| Formula | Symmetry | Case | Theory | Remark | Surface energy σ [J m-2] | experiment |
|---|---|---|---|---|---|---|
| orthorhombic-I ZrO2 | Pbca | (010) surface, 5.0 Å film | r2SCAN+rVV10 | doubtful: it includes the strain energy of another functional's geometry | 2.0 | ZrO2 (monoclinic, P21/c): mean surface energy = 2.9 J/m² (surface enthalpy, hydrated surface, averaged over facets, calorimetry on nanoparticles) |
| CsHSe | R3m | (11-20) surface, 16.8 Å film | HSE | doubtful: it includes the strain energy of another functional's geometry | 0.2 | - |
| NaGeP | P63mc | (11-20) surface, 3.6 Å film | HSE | - | 0.5 | - |
| LaIrGe | P63/mmc | (11-20) surface, 4.3 Å film | HISS | doubtful: it includes the strain energy of another functional's geometry | 1.2 | - |